DFT results

When cobalt on a lattice site in alpha-germanium (at the measured lattice, charge 0, spin 1/2, about C3v symmetry, nucleus: Ge with 1 Co at 2.38 Å and 3 Ge at 2.44 to 2.47 Å, 2.38 Å from the atom with the most spin, mean of 3 alike) is calculated with HSE06 (remark: may be spin-contaminated; the isotropic part lacks core polarization), the isotropic ⁷³Ge hyperfine coupling a is 7.43 MHz and the axial ⁷³Ge hyperfine coupling b (A∥ = a + 2b) is 8.09 MHz.
When Al on Ge's site next to N on O's site in alpha-quartz GeO2 (P3121) (charge +1, spin 1/2, about C1 symmetry, nucleus: Ge with 4 O at 1.72 to 1.88 Å, 2.92 Å from the atom with the most spin) is calculated with DD-PBE0 on HSE06 geometries (remark: the isotropic part lacks core polarization), the isotropic ⁷³Ge hyperfine coupling a is 4.90 MHz and the axial ⁷³Ge hyperfine coupling b (A∥ = a + 2b) is -0.24 MHz.
When nickel at the silicon position in zinc blende SiGe (an ordered alloy, charge -1, spin 1/2, about Cs symmetry, nucleus: Ge with 4 Si at 2.40 Å, 6.1 Å from the atom with the most spin, mean of 2 alike) is calculated with HSE06 (remark: not the lowest state that a search found; not HSE06's ground state; the isotropic part lacks core polarization), the isotropic ⁷³Ge hyperfine coupling a is -7.35 MHz and the axial ⁷³Ge hyperfine coupling b (A∥ = a + 2b) is -0.89 MHz.